Within PBEsol, CrRu$_{2}$Ni$_{9}$ (P4/mmm, No. 123) is found to have a K$_{0}$ of 244 GPa.

MgCr3VTe8 (R3m) was studied in HSE12, where its net magnetization equals 0.7 μB per atom.